Computed values

When C10H14MgN4O8 (#2) (at 2 GPa) is calculated with r2SCAN+rVV10 (remark: doubtful), the CBM effective mass is 2.26 mₑ. When Lu5 N3 O3 (#25) is calculated with DFT-PBEsol, the CBM effective mass is 0.42 mₑ. When Cd2 Hg1 S4 Zn1 (#6) (ε_biax = -3% in the (001) plane) is calculated with DFT-PBEsol, the CBM effective mass is 0.10 mₑ. We ran rev-vdW-DF2 on As2S2Se (R3m) and found that its CBM effective mass is 0.19 mₑ. We ran LAK on Ag2CuPO4 (P1) (+0.8% uniaxial strain along [001]) and found that its CBM effective mass is 0.86 mₑ. We ran DFT-PBEsol on rhombohedral perovskite LaCrO3 (ε_biax = +1.5% in the (10-10) plane) (remark: doubtful) and found that its CBM effective mass is 0.83 mₑ. We ran DFT (LDA) on KMnCl3 (Pm-3m) (at 2 GPa) (remark: doubtful) and found that its CBM effective mass is 2.68 mₑ. We ran optPBE-vdW on As1 S2 (#12) and found that its CBM effective mass is 0.38 mₑ. We ran DFT (LDA) on Al3 In1 P3 Sb1 (#25) and found that its CBM effective mass is 0.23 mₑ. When As1 H1 Rb2 Si1 (#11) is calculated with DFT (r2SCAN), the CBM effective mass is 0.25 mₑ. We ran r2SCAN+D3(BJ) on C1 Cl3 F3 Si1 (#12) and found that its CBM effective mass is 2.11 mₑ. We ran rSCAN on chalcopyrite MgSiP2 and found that its CBM effective mass is 0.35 mₑ. When Cd1 Ge1 K2 Te4 (#121) is calculated with DFT-PBEsol, the CBM effective mass is 0.28 mₑ. When Ge1 Li2 Mg1 Te4 (#82) is calculated with HSE12 (remark: doubtful), the CBM effective mass is 0.53 mₑ. When Ag1 N4 Na1 Ta2 (#1) is calculated with DFT (r2SCAN), the CBM effective mass is 0.59 mₑ. We ran DFT-PBEsol on BeMg2Te3 (Cmc21) (remark: doubtful) and found that its CBM effective mass is 0.22 mₑ. When C2H6Se2 (P212121) is calculated with r2SCAN+D3(BJ) (remark: doubtful), the CBM effective mass is 1.24 mₑ. We ran SCAN+rVV10 on Bi1 Ga1 O6 S1 (#149) and found that its CBM effective mass is 0.67 mₑ. We ran DFT (r2SCAN) on Hg1 Pb5 S1 Se5 (#146) and found that its CBM effective mass is 0.51 mₑ. We ran DFT (LDA) on Ag1 F4 Y1 (#123) and found that its CBM effective mass is 0.53 mₑ. We ran DFT (r2SCAN) on Mn1 O6 S1 Sr1 (#149) and found that its CBM effective mass is 1.32 mₑ. We ran DFT (LDA) on C1 Cs1 N1 (#59) (remark: doubtful) and found that its CBM effective mass is 0.91 mₑ. We ran r2SCAN+D3(BJ) on C2H16B9N (#4) (remark: doubtful: the cell isn't fully relaxed) and found that its CBM effective mass is 1.81 mₑ. When Cl1 P1 Te1 (#156) is calculated with rev-vdW-DF2, the CBM effective mass is 0.19 mₑ.